r²SCAN run on Rh3B7O13Br (F-43c) finished: ΔH_f = -2.00 eV/atom
r²SCAN+U run on Fe11O16 (Imma) finished: total magnetic moment per atom = 0.00 μB/atom